DFT results

compound	space group	functional	remark	formation enthalpy [eV atom⁻¹]
Nb3Sb	Pm-3n	DFT-LDA	doubtful: it includes the strain energy of another functional's geometry	-0.3
Co4Al3Ge	Pmmm	DFT (PBEsol)	-	-0.5
Cd3In4	R-3m	PET-OMat-S (machine-learned potential)	doubtful: it relaxed to a cell whose proportions differ from the given one's by over 8%	0.0
CuNi2Co2	R3m	vdW-DF2	doubtful: it includes the strain energy of another functional's geometry	0.1
Sn5AgCu3	I-4m2	PET-OMAD-S (machine-learned potential)	-	0.0
LaZrP2	R-3m	PET-OMat-S (machine-learned potential)	-	-1.5
Ag4Bi	C2/m	PET-MAD-S 1.6 (machine-learned potential)	-	0.1
AlB4Sb3As2	R3m	SCAN+rVV10	-	0.3
NbTaO5	Immm	DFT (PBEsol)	-	-2.8
Nb2Mo2CN	P3m1	RPA@r2SCAN	-	-0.4
GaAu2PdSc4	R-3m	DFT-LDA	doubtful: it includes the strain energy of another functional's geometry	-0.8
CrLiS2	P-3m1	RPA@r2SCAN	not the ground state; doubtful: it includes the strain energy of another functional's geometry	-1.3
Li3AgY4Se8	P-3m1	AM05	doubtful: it includes the strain energy of another functional's geometry	-1.6
CdInSbS	R3m	WC	doubtful: it includes the strain energy of another functional's geometry	-0.3
AlBiCu2Se4	I-42m	HSE06 hybrid DFT	-	-0.5
TaWV2C4	C2/m	HSE06 hybrid DFT	-	-0.4
BePbSTe	I-4m2	DFT (PBEsol)	-	-0.1
CoCu2SiTe4	I-42m	SevenNet-0 (machine-learned potential)	not the ground state	-0.1
Y2BiC2	I4/mmm	rMS-RPBEl	-	0.2
In3GaN2Sb2	Pm	rev-vdW-DF2	-	0.0
HgCs2Se2	C2/m	optPBE-vdW	-	-0.9
Cu11Rh	C2/m	DFT (PBEsol)	-	0.0
ZnMg4SeTe4	Cm	r2SCAN meta-GGA	-	-1.0
VNi2	I4/mmm	HSE06 hybrid DFT	-	-0.1
MoZrVS6	P3m1	rev-vdW-DF2	-	-1.1
Al2Ga2BAs5	R3m	r2SCAN meta-GGA	-	-0.3
CuInSe	R-3m	N12	-	0.1
Pd3AuY2	P4mm	r2SCAN meta-GGA	-	-0.8
ZrTiSe6	P-1	SevenNet-0 (machine-learned potential)	doubtful: it includes the strain energy of another functional's geometry	-0.9
Sn3InPt4La2	P-4m2	MS2	-	-0.9
AlGa7N4P4	P3m1	PET-OMat-S (machine-learned potential)	-	-0.3
MoIrCo6	P4/mmm	DFT-LDA	doubtful: it includes the strain energy of another functional's geometry	0.0